- 6-layer WSe$_2$ in AbA BcB AbA CaC AbA BcB stacking, sites labeled bottom to top, uppercase for anions and lowercase for cations: optB86b-vdW (remark: not checked against measurements) lattice constant (fixed at the monolayer value) 3.297 angstrom, potential step (top vacuum minus bottom vacuum) -50.7 mV, vertical electric polarisation P_2D (upwards taken as positive) -0.449 pC/m
- substitutional Cl on the O site in amorphous Ga-Zn-O (Ga:Zn = 5:1), relative to half a molecule each of Cl$_2$ and O$_2$, electron chemical potential at the CBM, O site with original nearest neighbours Ga at 1.81, 1.92 Å and Zn at 2.02 Å: DD-PBE0 (remark: a learned potential made the glass; not checked against measurements; one site in one model; the ion has left its site, so it's more like an interstitial near a neutral vacancy; includes a lasting rearrangement of the glass) charged-state formation energy (q = -1) 2.69 eV
- Zr at the Σ11 (113)[1$\bar{1}$0] symmetric tilt grain boundary of fcc Al, Al substitutional site, 1.3 Å off the boundary plane, 1 solute/0.93 nm²: DFT-r2SCAN (remark: this method missed its lab check; may depend on the cell's size) E$_{seg}$ vs. substitutional solute in bulk Al (E$_{seg}$ < 0: segregation favored) 0.08 eV
- the gas-phase dissociation NbCl5(SMe2) → NbCl5 + Me2S: ωB97M-V//ωB97X-D3(BJ) (remark: not checked against measurements) BDE(0 K) 0.86 eV
- wurtzite gallium nitride (No. 186), iron interstitial, defect charge +1, spin moment 3 μ$_B$, concentration 1·10²⁰ cm⁻³, neglecting scattering by free electrons and holes: HSE06 (partly with r2SCAN force constants) + T-matrix and Boltzmann transport (remark: the same calculation in r2SCAN missed its lab check on dopants that give free carriers; the defect's scattering is probably a little low; leaves out scattering by the defect's spin or reorientation) average inverse relaxation time for phonon-defect scattering at 1 THz (force-constant change ΔK only) 0.074 ns⁻¹, average inverse relaxation time for phonon-defect scattering at 1.5 THz (force-constant change ΔK only) 0.43 ns⁻¹, average inverse relaxation time for phonon-defect scattering at 2 THz (force-constant change ΔK only) 1.7 ns⁻¹, average inverse relaxation time for phonon-defect scattering at 3 THz (force-constant change ΔK only) 16 ns⁻¹, average inverse relaxation time for phonon-defect scattering at 4 THz (force-constant change ΔK only) 120 ns⁻¹, average inverse relaxation time for phonon-defect scattering at 6 THz (force-constant change ΔK only) 95 ns⁻¹
- monoclinic HfO2 (P21/c), S on O's site next to a vacancy of O, on the O site with 3 Hf neighbours at a mean 2.08 Å and the O site with 3 Hf neighbours at a mean 2.08 Å, net spin 1 μB at charge +3 and 0 μB at charge +2, in a metastable form at charge +3: DFT-HSE06 (remark: it has rearranged away from the named sites; one charge is never the lowest (negative U); the carrier changes its orbital on the way; such barriers missed their lab check, and real ones can be far lower) classical barrier to electron trapping by the defect in charge state +3, from configuration-coordinate curves 2.36 eV
- aqueous-phase scission of the indium–nitrogen bond in In(OH)F(H$_2$O)-NHIn(OH)$_2$(H$_2$O) (a molecular model for InN) by the F⁻ ion, explicit solvation by 3 further H2O, 1 mol dm⁻³ etchant, mechanism in which the metal first coordinates the new ligand: r2SCAN-D4/SMD//B3LYP-D4 (remark: this method missed its lab check; the change with temperature is unreliable; the metal has fewer neighbors than in many solids, so may react far more easily than its film; the metal may hold too few waters; ωB97M-V's barriers on metals are below measured ones; forms with a further bridge, which can be much lower, were left out) log10 of the Eyring rate constant per bond (s⁻¹) at 80 °C and 1 M etchant 2.8
- amorphous In-Ga-Zn oxide (In:Ga:Zn = 1:4:1), interstitial H (charge 0; as H on metal; nearest metals Zn at 1.7 Å, Ga at 2.1 Å, Ga at 2.6 Å, Ga at 2.7 Å and Ga at 3.1 Å): DFT-HSE06 (remark: not checked against measurements; a learned potential made the glass) energy gained per defect on disproportionation into the two neighbouring charge states, positive if this form is never stable, hydride only at -1 2.33 eV
- NH$_2$/H-terminated Si(100)-(2×1) (one of each per dimer, all NH$_2$ on the same side of the dimer row), C atom (in C2H4; bonded to 2 H and C, and to Si of the surface; one of 2 alike) of reacted C2H4 (inserted into a surface Si-Si bond), adsorbed at a surface density of 0.85 × 10¹⁴ per cm²: HSE06 ΔSCF on r2SCAN+rVV10 geometries (remark: not checked against measurements; other products may be lower) C 1s core-level shift (CLS) from the line of C with bonds to 2 H and to C in gas-phase C$_2$H$_4$ -2.45 eV
- 4H-SiC(000$\bar{1}$) surface with each topmost C atom terminated by one H atom, etch step F2(g) → F (on a further H) + F (on the site's neighbour Si), with the surface's C-Si and C-H parted, which frees HF (the first reaction of F2 near the C-Si back bond of (*Si)3CH), 0.98 nm² supercell: r2SCAN+rVV10 (remark: on the hexagonally stacked one of this polytype's two terraces; the path was followed in a higher electronic state; charges from the smooth valence density) Σq_Bader (gas-derived atoms, products adsorbed) -1.66 e
- Zr_ad on free-standing ML 2H-MoS$_2$: dielectric-dependent range-separated hybrid r2SCAN (remark: the same atoms are lower as another defect; a charge is only barely stable; such values missed their lab check) E(0/-) - E$_{VBM}$ 2.61 eV, E$_{CBM}$ - E(0/-) 0.14 eV, ε(0/-1) − E$_{vac}$ -4.05 eV
- elementary step HCOOH* → CHOH* + O* on C$_2$H$_5$-covered Ru(0001) with 4.9 preadsorbed C$_2$H$_5$ per nm², 1.02 nm² surface supercell: RPBE//rev-vdW-DF2 (remark: the layer rearranges into a higher form than its reference, and a lower one may exist; an adsorbed state may be short-lived; the layer has a lower arrangement that the search missed; the barrier may be too high, as the path starts above the reactants' lowest state; the search may have missed a lower arrangement of the layer) activation barrier for the back reaction starting from separately adsorbed products 1.32 eV